* AuIrLa3 (Cmcm): DFT-r2SCAN states at the Fermi level per eV per atom of its element (La 5d) 0.98, states at the Fermi level per eV per atom of its element (La 4f) 0.11, states at the Fermi level per eV per atom of its element (Ir 5d) 0.15, states at the Fermi level per eV per atom of its element (Au 5d) 0.061
* Rb2CrI6 (Fm-3m): r2SCAN+U+rVV10 formation energy -0.98 eV/atom
* Cu2CoSe4 (Imma): DFT-r2SCAN net magnetic moment 0.00 μB/atom
* Pd3IrSr2Ge4 (P-4m2): DFT-r2SCAN permittivity at 633 nm (ε1) -9.5, permittivity at 633 nm (ε2) 14
* Sn4Pd3MgCa2 (P-4m2): DFT-r2SCAN colour CIELAB (L*) 80, colour CIELAB (a*) 4, colour CIELAB (b*) 28, colour CIELAB (C*) 28
* C17H18O4S (P2_1): r2SCAN+rVV10 hole mass (along a) 11 m_e, hole mass (along b) 11 m_e
* CeCu3Cl8 (C2/m): DFT-HSE06 sizes of the largest moments within atomic spheres (Ce) 0.97 μB, sizes of the largest moments within atomic spheres (Cu) 0.49 μB
* Rb2PmDySe4 (P2/m): DFT-HSE06 (remark: 4f levels left out) theoretical least direct gap 2.65 eV